Calculated properties

| formula | case | theory | remark | result |
|---|---|---|---|---|
| clean anatase TiO2(101) surface | ordered monolayer of the amine C6H7N (R-NH2 → RNH2*, R = phenyl), packing density 5.17 molecules/nm², 2 per supercell | rev-vdW-DF2 | - | mean number of bonds to the surface 1 per molecule; mean bond length from the molecule's N to the surface's Ti 2.37 Å |
| clean Cu2O(111) surface | ordered monolayer of the thiol C6HF5S (R-SH → RS* + H*, R = pentafluorophenyl, H* on a surface anion), packing density 3.23 molecules/nm², 2 per supercell | rev-vdW-DF2 | a non-stoichiometric surface may be more stable; the molecules pull a cation off the surface, and may etch it | mean number of bonds to the surface 2 per molecule; mean bond length from the molecule's S to the surface's Cu 2.19 Å |
| pristine (110) facet of Ta | ordered monolayer of the phosphonic acid C6H7O3P (R-PO(OH)2 → RPO3H* + ½ H2, R = phenyl), packing density 4.35 molecules/nm², 2 per supercell | rev-vdW-DF2 | - | mean number of bonds to the surface 2 per molecule; mean bond length from the molecule's O to the surface's Ta 2.15 Å |
| clean α-Al2O3(0001) surface | ordered monolayer of the thiol C6H6S (R-SH → RS* + H*, R = phenyl, H* on a surface anion), packing density 2.56 molecules/nm², 1 per supercell | rev-vdW-DF2 | - | mean number of bonds to the surface 2 per molecule; bond length from the molecule's S to the surface's Al 2.30 Å; bond length from the molecule's C to the surface's Al 2.38 Å |
| bare TiN(100) | ordered monolayer of the phosphonic acid C12H11O3P (R-PO(OH)2 → RPO3H* + ½ H2, R = biphenyl-4-yl), 4.48 molecules per nm², 2 per cell | rev-vdW-DF2 | - | mean number of bonds to the surface 2 per molecule; mean bond length from the molecule's O to the surface's Ti 2.07 Å |
| pristine (110) facet of W | ordered monolayer of the alkyne C8H6 (R-C≡CH → RCC* + ½ H2, R = phenyl), packing density 4.72 molecules/nm², 2 per supercell | rev-vdW-DF2 | - | mean number of bonds to the surface 6 per molecule; mean bond length from the molecule's C to the surface's W 2.23 Å |